First-principles data

r2SCAN ΔSCF on r2SCAN+rVV10 geometries run on hydroxylated α-Al2O3(0001) slab carrying 15.3 bridging OH groups per square nanometer of surface, surface O atom (bonded to H and Al, and to Al of the adsorbate; donating 2 H bonds to O; 0.3 Å above the adsorbate-free surface's top heavy atom) beside intact adsorbed AlCl3, at a coverage of 0.73/nm² (remark: its lab check passed, but had no case like this) finished: O 1s BE (vs. E_vac of the adsorbate-free surface, one-point calibration to experiment) = 536.79 eV, O 1s binding energy shift relative to the substrate peak = 2.55 eV, initial-state contribution to the substrate-referenced oxygen 1s binding-energy shift = 2.08 eV, O 1s XPS shift due to final-state effects, measured from the substrate's own peak = 0.47 eV